Si(100)-(2×1):Cl with one Cl on each dimer atom, etch step (*Si)2(*SiCl)SiCl + Cl(g) → (*Si)(*SiCl)SiCl2 + *Si• (Cl• breaking the Si-Si back bond), 1.18 nm² surface cell; r2SCAN+rVV10 (remark: without the halogen atom's spin-orbit coupling); zero-point correction to the adsorption energy before reaction 0.01 eV